Simulation summary

orthorhombic CoSc2As(010) (space group #38), film 10.7 angstroms in thickness | r2SCAN | surface formation energy: 1.35 J/m²
tetragonal ULiN2(001) (space group #141), film 5.5 angstroms in thickness | SevenNet-l3i5 (machine-learned potential) | surface formation energy: 0.61 J/m²
tetragonal Al2CaSe4(100) (space group #97), film 14.9 angstroms in thickness | PET-MAD-S 1.6 (machine-learned potential) | surface formation energy: 0.19 J/m²
LaNiCu2 (space group P-1), (001) surface, 12.0 Å film | HSEsol (remark: doubtful: it includes the strain energy of another functional's geometry) | surface formation energy: 1.29 J/m²
Pd (space group R-3m), (0001) surface, 13.6 Å film | PBEsol | surface formation energy: 1.63 J/m² [lab value: Pd (fcc, Fm-3m): mean surface energy = 2.1 J/m²]
hexagonal Sn2FeY6(10-10) (space group #189), film 20.9 angstroms in thickness | vdW-DF2 (remark: doubtful: it includes the strain energy of another functional's geometry) | surface formation energy: 0.98 J/m²
tetragonal WU2(100) (space group #139), film 6.8 angstroms in thickness | HSE06 (remark: doubtful: it includes the strain energy of another functional's geometry) | surface formation energy: 2.23 J/m²
hexagonal AuTa4C2As(11-20) (space group #187), film 6.5 angstroms in thickness | PBEsol | surface formation energy: 2.70 J/m²
tetragonal AgCs2Cl7(010) (space group #139), film 3.8 angstroms in thickness | HSE06 | surface formation energy: 0.08 J/m²
monoclinic CuAgLa(110) (space group #12), film 7.7 angstroms in thickness | PBEsol | surface formation energy: 1.28 J/m²
MgCoAs (space group Pnma), (110) surface, 10.1 Å film | MACE-MPA-0 (machine-learned potential) | surface formation energy: 1.23 J/m²
CaCuIn2 (space group Cmcm), (010) surface, 10.6 Å film | PBEsol | surface formation energy: 0.71 J/m²
rhombohedral LaCa4(11-20) (space group #166), film 7.6 angstroms in thickness | vdW-DF3-opt2 (remark: doubtful: it includes the strain energy of another functional's geometry) | surface formation energy: 0.65 J/m²
tetragonal VYGe(100) (space group #129), film 5.8 angstroms in thickness | LDA (remark: doubtful: it includes the strain energy of another functional's geometry) | surface formation energy: 1.98 J/m²
V2WSi2 (space group P4/mbm), (100) surface, 16.1 Å film | r2SCAN+SOC (remark: doubtful: it includes the strain energy of another functional's geometry) | surface formation energy: 2.51 J/m²
tetragonal PdHf2H2(101) (space group #139), film 9.2 angstroms in thickness | rMS-RPBEl (remark: doubtful: it includes the strain energy of another functional's geometry) | surface formation energy: 1.90 J/m²
monoclinic CdMgSSe(010) (space group #6), film 10.4 angstroms in thickness | LDA (remark: doubtful: it includes the strain energy of another functional's geometry) | surface formation energy: 0.56 J/m²
tetragonal PtFe2Mn(100) (space group #139), film 5.4 angstroms in thickness | r2SCAN (remark: not the ground state; doubtful: it includes the strain energy of another functional's geometry) | surface formation energy: 2.03 J/m²
trigonal Ni2RhTe6(10-10) (space group #162), film 17.5 angstroms in thickness | LDA (remark: doubtful: it includes the strain energy of another functional's geometry) | surface formation energy: 0.76 J/m²
CrNi2 (space group I4/mmm), (001) surface, 10.7 Å film | MACE-MPA-0 (machine-learned potential) | surface formation energy: 2.59 J/m²
cubic InZnPt(110) (space group #216), film 6.5 angstroms in thickness | r2SCAN | surface formation energy: 1.02 J/m²
monoclinic PtSeTe(010) (space group #11), film 9.8 angstroms in thickness | rev-vdW-DF2 (remark: doubtful: it includes the strain energy of another functional's geometry) | surface formation energy: 1.03 J/m²
tetragonal CuPdHfSi2(100) (space group #119), film 5.6 angstroms in thickness | PET-OMat-S (machine-learned potential) | surface formation energy: 1.72 J/m²
tetragonal Sn4CdSe5(100) (space group #87), film 18.6 angstroms in thickness | PET-MAD-S 1.6 (machine-learned potential) | surface formation energy: 0.26 J/m²